B1 lead monosulfide, -1.5% isotropic strain within the (001) plane
functional: r2SCAN
density: 7.650 g/cm³
mean distance to the nearest neighbour: 2.943 Å
shortest distance from S to its first shell of neighbours: 2.943 Å
longest distance from S to its first shell of neighbours: 2.999 Å
strain normal to the (001) plane: 0.387 %
lab value: unstrained PbS (cubic, Fm-3m): density = 7.5 g/cm³

B1 barium monoselenide, -0.5% isotropic strain within the (001) plane
functional: PBEsol
density: 5.138 g/cm³
mean distance to the nearest neighbour: 3.263 Å
shortest distance from Se to its first shell of neighbours: 3.263 Å
longest distance from Se to its first shell of neighbours: 3.284 Å
strain normal to the (001) plane: 0.147 %
lab value: unstrained BaSe (cubic, Fm-3m): density = 5.02 g/cm³ (298 K)

intermetallic MoAg in Pmma
functional: PBEsol
density: 10.71 g/cm³
mean distance to the nearest neighbour: 2.662 Å
lattice constant a: 4.586 Å
lattice constant b: 2.662 Å
lattice constant c: 5.175 Å
mean distance from the Ag site to its 12 nearest neighbours: 2.833 Å

Ba2Mg4Bi3As (barium magnesium bismuth arsenide) in Cm
functional: PBEsol
density: 5.657 g/cm³
mean distance to the nearest neighbour: 2.948 Å
lattice constant a: 18.06 Å
lattice constant b: 4.759 Å
lattice constant c: 8.233 Å
β of the conventional cell: 117.0 °